crystal & symmetry & system & theory & substitution energy [eV] \\
\hline
Nb$_2$V$_2$C$_3$ & R3m & point defect $\mathrm{Mn_{Nb}}$ (6-fold site), sublattice concentration 1/8 & SevenNet-l3i5 (machine-learned potential) & 2.1 \\
Bi$_{12}$SnO$_{20}$ & I23 & point defect $\mathrm{Se_{O}}$ (3-fold site), sublattice concentration 1/20 & r2SCAN & 2.2 \\